First-principles data

Calculations on the neutral point defect V(N) (site 3 of 4) in tetragonal YSc5N6 [P4/mmm] (48-atom supercell, elemental reference states) with hybrid DFT (HSE06) (remark: doubtful) yield a defect formation energy of 3.6 eV.

Calculations on the neutral point defect Ti(i) in orthorhombic Ti5Mo3N4 [Pmm2] (24-atom supercell, elemental reference states) with MACE-MPA-0 (machine-learned potential) yield a defect formation energy of 4.2 eV.